r²SCAN+rVV10 run on PtSr2As2 [C2/m] finished: formation energy from the elements = -1.17 eV per atom
r2SCAN run on TiMnRuGa [F-43m] finished: formation energy from the elements = -0.49 eV per atom
r2SCAN run on Ta3Rh [P4/mmm] finished: formation energy from the elements = -0.29 eV per atom
r2SCAN run on CaAgTiP3O12 [R3c] finished: formation energy from the elements = -2.35 eV per atom
r²SCAN+rVV10 run on Bi3Y8AsTe4 [R-3m] finished: formation energy from the elements = -1.45 eV per atom
r²SCAN+rVV10 run on Ti2K2Se5 [C2/c] finished: formation energy from the elements = -1.38 eV per atom
r²SCAN+rVV10 run on Ba4AsSeI2 [P2/m] finished: formation energy from the elements = -1.90 eV per atom
r²SCAN+rVV10 run on LaAuTeS [R-3m] finished: formation energy from the elements = -1.39 eV per atom
r2SCAN run on In4Rh5Ta [P4/mmm] finished: formation energy from the elements = -0.51 eV per atom
r²SCAN+rVV10 run on C12H10Cl2N2 [P-1] finished: formation energy from the elements = -0.06 eV per atom
r²SCAN+rVV10 run on ZrSm2Rb2Se6 [C2/m] finished: formation energy from the elements = -1.90 eV per atom
r²SCAN+rVV10 run on InLuBa2S5 [Cmc21] finished: formation energy from the elements = -2.03 eV per atom
r2SCAN run on Zn4Pd2Ir [I4/mmm] finished: formation energy from the elements = -0.45 eV per atom
r2SCAN run on OsLa2KO6 [P21/c] finished: formation energy from the elements = -2.57 eV per atom
r2SCAN run on RhMn2S4 [P4122] finished: formation energy from the elements = -0.85 eV per atom
r2SCAN run on RhFe2Mn3As3 [Amm2] finished: formation energy from the elements = -0.31 eV per atom